amorphous TiO₂ with 4.1×10¹⁴ OH/cm², reaction O-H* + Ru(tmm)(CO)3 → O-Ru(CO)3(tmm·H)* (Ru(tmm)(CO)3 = tricarbonyl(trimethylenemethane)ruthenium) at a full inhibitor layer of bis(dimethylamino)dimethylsilane (bound by SiMe2(NMe2)2 + H* → SiC4H12N* + C2H7N; 2.0 per nm²), 1.46 nm² supercell, gas pressure 10 Pa by transition-state theory on optB88-vdW//r2SCAN+rVV10 (remark: not checked against measurements; an unconfirmed saddle; one patch of a glass that a learned potential made; with estimated vibrations) -> Arrhenius activation energy of the reaction from the adsorbed state (250 °C) 1.36 eV, log10 of the rate constant of the reaction from the adsorbed state in s⁻¹ (250 °C) -0.7, log10 of the reverse rate constant in s⁻¹ (250 °C) 2.7, log10 of the forward rate per site in s⁻¹, ignoring the reverse reaction (250 °C) -7.6
(101) face of α-cristobalite (SiO₂) bearing 4.9 single silanol groups per square nanometer, reaction OH* + aniline → NHPh* + H2O, 1.63 nm² supercell, gas pressure 10 Pa by transition-state theory on HSE06-D3(BJ)//r2SCAN+rVV10 (remark: r2SCAN+rVV10 missed its lab check on sticking probabilities) -> Arrhenius activation energy of the reaction from the adsorbed state (250 °C) 1.64 eV, log10 of the rate constant of the reaction from the adsorbed state in s⁻¹ (250 °C) -4.0, log10 of the reverse rate constant in s⁻¹ (250 °C) 3.9, log10 of the reaction probability per collision (250 °C) -13.7
amorphous Al₂O₃ with 7.2×10¹⁴ OH/cm², reaction C3H9OSi* + H2 → C3H10OSi + H* at a full inhibitor layer of hexamethyldisilazane (bound by SiMe3(NHSiMe3) + H* → SiC3H9* + SiC3H11N; 2.7 per nm²), 1.11 nm² supercell, gas pressure 10 Pa by transition-state theory on r2SCAN+rVV10 (remark: this method missed its lab check on layers' densities and losses; one patch of a glass that a learned potential made; the slab has a lower form) -> Arrhenius activation energy of the reaction from the adsorbed state (250 °C) 1.62 eV, log10 of the prefactor of the reaction from the adsorbed state in s⁻¹ (250 °C) 10.5, log10 of the rate constant of the reaction from the adsorbed state in s⁻¹ (250 °C) -5.2, log10 of the reverse rate constant in s⁻¹ (250 °C) 8.1, Arrhenius activation energy of desorption of the gaseous product (250 °C) 1.15 eV, log10 of the prefactor of desorption of the gaseous product in s⁻¹ (250 °C) 18.4
β-Si₃N₄(0001) surface terminated with 6.0 OH nm⁻² and 6.0 NH nm⁻², reaction O-H* + Ru(EtCp)(dmpd) → O-Ru(EtCp)* + Hdmpd (Ru(EtCp)(dmpd) = (2,4-dimethylpentadienyl)(ethylcyclopentadienyl)ruthenium), 1.50 nm² supercell, gas pressure 10 Pa by transition-state theory on rev-vdW-DF2//r2SCAN+rVV10 (remark: this method missed its lab check on sticking probabilities; the slab has a lower form) -> Arrhenius activation energy of the reaction from the adsorbed state (250 °C) 1.01 eV, log10 of the rate constant of the reaction from the adsorbed state in s⁻¹ (250 °C) 2.8, log10 of the reverse rate constant in s⁻¹ (250 °C) 10.0, log10 of the reaction probability per collision (250 °C) -10.0
clean (111) surface of copper, reaction [C6H13S]* + HfCp(NMe2)3 → NMe2* + [C6H13S]Hf(C5H5)(NMe2)2 (HfCp(NMe2)3 = (cyclopentadienyl)tris(dimethylamido)hafnium) at a full inhibitor layer of hexanethiol (bound by HexSH → C6H13S* + ½ H2; 6.1 per nm²), 1.48 nm² supercell, gas pressure 10 Pa by transition-state theory on r2SCAN+rVV10 (remark: not checked against measurements; a structure isn't fully relaxed; a surface atom is drawn up, over an unknown barrier; from a constrained structure, not a true saddle; with estimated vibrations) -> Arrhenius activation energy of the reaction from the adsorbed state (250 °C) 3.86 eV, log10 of the prefactor of the reaction from the adsorbed state in s⁻¹ (250 °C) 12.7, log10 of the rate constant of the reaction from the adsorbed state in s⁻¹ (250 °C) -24.4, log10 of the reaction probability per collision (250 °C) -39.7
clean (110) surface of tungsten, reaction MoCl5 → MoCl4* + Cl* at a full inhibitor layer of trimethoxy(propyl)silane (bound by Si(nPr)(OMe)3 → SiC5H13O2* + CH2O* + ½ H2; 2.0 per nm²), less one molecule per cell,, 1.48 nm² supercell, gas pressure 10 Pa by transition-state theory on r2SCAN+rVV10 (remark: not checked against measurements; from a constrained structure, not a true saddle; other bonds change too; the reference layer relaxed to a lower form; with estimated vibrations) -> Arrhenius activation energy of the reaction from the adsorbed state (400 °C) 0.56 eV, log10 of the prefactor of the reaction from the adsorbed state in s⁻¹ (400 °C) 13.2, log10 of the rate constant of the reaction from the adsorbed state in s⁻¹ (400 °C) 9.0, log10 of the reverse rate constant in s⁻¹ (400 °C) 9.3, log10 of the forward rate per site in s⁻¹, ignoring the reverse reaction (400 °C) 4.1
bare Ru(0001), reaction HfCl4 → HfCl3* + Cl* at a full inhibitor layer of diethyl sulfide (bound by Et2S → C2H5S* + C2H5*; 2.5 per nm²), 1.57 nm² cell, gas at 10 Pa by transition-state theory on optB88-vdW//r2SCAN+rVV10 (remark: not checked against measurements; the inhibitors move aside, over an unknown barrier; with estimated vibrations) -> Arrhenius activation energy of the reaction from the adsorbed state (250 °C) 0.75 eV, log10 of the rate constant of the reaction from the adsorbed state in s⁻¹ (250 °C) 5.8, log10 of the reverse rate constant in s⁻¹ (250 °C) 12.1, log10 of the forward rate per site in s⁻¹, ignoring the reverse reaction (250 °C) 4.1
TiN(111) capped with a complete F layer in place of the next N layer, reaction F* + H2 → H* + HF, 0.93 nm² supercell, gas pressure 10 Pa by transition-state theory on r2SCAN+rVV10 (remark: this method missed its lab check on barriers) -> Arrhenius activation energy of the reaction from the adsorbed state (250 °C) 1.76 eV, log10 of the prefactor of the reaction from the adsorbed state in s⁻¹ (250 °C) 8.8, log10 of the rate constant of the reaction from the adsorbed state in s⁻¹ (250 °C) -8.2, log10 of the reverse rate constant in s⁻¹ (250 °C) 12.7, log10 of the reaction probability per collision (250 °C) -20.0
(0001)-oriented 4H-SiC whose topmost Si atoms each carry one chemisorbed H, reaction Si-H* + SiMe3(NMe2) → Si-SiMe3* + HNMe2 (SiMe3(NMe2) = (dimethylamino)trimethylsilane), 0.98 nm² supercell, gas pressure 10 Pa by transition-state theory on ωB97M-V//r2SCAN+rVV10 (remark: r2SCAN+rVV10 missed its lab check on sticking probabilities; on the hexagonally stacked one of this polytype's two terraces) -> Arrhenius activation energy of the reaction from the adsorbed state (250 °C) 3.04 eV, log10 of the rate constant of the reaction from the adsorbed state in s⁻¹ (250 °C) -19.4, log10 of the reverse rate constant in s⁻¹ (250 °C) -8.3, log10 of the reaction probability per collision (250 °C) -31.9
amorphous HfO₂ with 6.7×10¹⁴ OH/cm², reaction O-H* + HfCp2Me2 → O-Hf(C5H5)2Me* + CH4 (HfCp2Me2 = bis(cyclopentadienyl)dimethylhafnium) at a full inhibitor layer of (dimethylamino)trimethylsilane (bound by SiMe3(NMe2) + H* → SiC3H9* + C2H7N; 2.5 per nm²), less one molecule per cell,, 1.19 nm² supercell, gas pressure 10 Pa by transition-state theory on r2SCAN+rVV10 (remark: not checked against measurements; one patch of a glass that a learned potential made; with estimated vibrations) -> Arrhenius activation energy of the reaction from the adsorbed state (250 °C) 1.14 eV, log10 of the prefactor of the reaction from the adsorbed state in s⁻¹ (250 °C) 11.2, log10 of the rate constant of the reaction from the adsorbed state in s⁻¹ (250 °C) 0.2, log10 of the reverse rate constant in s⁻¹ (250 °C) -7.7, log10 of the reaction probability per collision (250 °C) -8.6
native copper oxide modeled as Cu₂O(100) with 5.6 bridging OH nm⁻², reaction HfI4 → HfI3* + I* (with one of the surface's OH pulled off it and onto the Hf in the product's settled form), 1.43 nm² supercell, gas pressure 10 Pa by transition-state theory on HSE06-D3(BJ)//r2SCAN+rVV10 (remark: r2SCAN+rVV10 missed its lab check on sticking probabilities; a lower path may exist; includes a rearrangement of the surface; the saddle covers only part of the step) -> Arrhenius activation energy of the reaction from the adsorbed state (250 °C) 0.39 eV, log10 of the rate constant of the reaction from the adsorbed state in s⁻¹ (250 °C) 8.7
bare C54 TiSi₂(001) surface, reaction MoCl5 → MoCl4* + Cl* at a full inhibitor layer of acetylacetone (enol) (bound by Hacac → C5H7O2* + H*; 2.6 per nm²), 1.57 nm² supercell, gas pressure 10 Pa by transition-state theory on optB88-vdW//r2SCAN+rVV10 (remark: not checked against measurements; an unconfirmed saddle; each molecule is taken to wait as the bound ion; its electronic state is in doubt; the adsorbed precursor is ionized, so this holds only at about one per cell; the inhibitors move aside, over an unknown barrier; the slab has a lower form; with estimated vibrations) -> Arrhenius activation energy of the reaction from the adsorbed state (400 °C) 0.04 eV, log10 of the rate constant of the reaction from the adsorbed state in s⁻¹ (400 °C) 10.4, log10 of the forward rate per site in s⁻¹, ignoring the reverse reaction (400 °C) 4.1
hydroxylated m-ZrO₂(1̄11) with 4.5 × 10¹⁴ bridging OH/cm², reaction O-H* + MoO2Cl2 → O-MoO2Cl* + HCl at a full inhibitor layer of acetylacetone (enol) (bound by Hacac + OH* → C5H7O2* + H2O; 3.0 per nm²), 1.33 nm² supercell, gas pressure 10 Pa by transition-state theory on HSE06-D3(BJ)//r2SCAN+rVV10 (remark: not checked against measurements; with estimated vibrations) -> Arrhenius activation energy of the reaction from the adsorbed state (400 °C) 1.20 eV, log10 of the rate constant of the reaction from the adsorbed state in s⁻¹ (400 °C) 4.3, log10 of the reverse rate constant in s⁻¹ (400 °C) 5.1, Arrhenius activation energy of desorption of the gaseous product (400 °C) 0.45 eV, log10 of the rate constant of desorption of the gaseous product in s⁻¹ (400 °C) 11.8, log10 of the reaction probability per collision (400 °C) -8.2
amorphous Ta₂O₅ with 4.7×10¹⁴ OH/cm², reaction C5H7O2* + H2O → Hacac + OH* at a full inhibitor layer of acetylacetone (enol) (bound by Hacac + OH* → C5H7O2* + H2O; 3.1 per nm²), 1.27 nm² supercell, gas pressure 10 Pa by transition-state theory on r2SCAN+rVV10 (remark: this method missed its lab check on layers' densities and losses; one patch of a glass that a learned potential made; the slab has a lower form; the top comes before the co-reactant splits; with estimated vibrations) -> Arrhenius activation energy of the reaction from the adsorbed state (250 °C) 0.43 eV, log10 of the prefactor of the reaction from the adsorbed state in s⁻¹ (250 °C) 12.0, log10 of the rate constant of the reaction from the adsorbed state in s⁻¹ (250 °C) 7.9, log10 of the reverse rate constant in s⁻¹ (250 °C) 9.5, log10 of the reaction probability per collision (250 °C) -6.5
Si(100)-(2×1) with two H per dimer, one on each dimer atom, reaction [C4H9O3P]H* + MoO2Cl2 → [C4H9O3P]MoO2Cl* + HCl at a full inhibitor layer of butylphosphonic acid (bound by BuPO3H2 + H* → PC4H10O3* + H2; 5.1 per nm²), 1.18 nm² supercell, gas pressure 10 Pa by transition-state theory on optB88-vdW//r2SCAN+rVV10 (remark: not checked against measurements; from a constrained structure, not a true saddle; the products lie above the transition state; with estimated vibrations) -> Arrhenius activation energy of the reaction from the adsorbed state (400 °C) 1.44 eV, log10 of the rate constant of the reaction from the adsorbed state in s⁻¹ (400 °C) 1.5, log10 of the reaction probability per collision (400 °C) -13.2
clean (111) surface of platinum, reaction MoCl5 → MoCl4* + Cl* at a full inhibitor layer of aniline (bound by aniline → aniline*; 1.8 per nm²), less one molecule per cell,, 1.67 nm² supercell, gas pressure 10 Pa by transition-state theory on r2SCAN+rVV10 (remark: not checked against measurements; with estimated vibrations) -> Arrhenius activation energy of the reaction from the adsorbed state (400 °C) 0.29 eV, log10 of the prefactor of the reaction from the adsorbed state in s⁻¹ (400 °C) 13.2, log10 of the rate constant of the reaction from the adsorbed state in s⁻¹ (400 °C) 11.0, log10 of the reverse rate constant in s⁻¹ (400 °C) 11.3, log10 of the forward rate per site in s⁻¹, ignoring the reverse reaction (400 °C) 4.1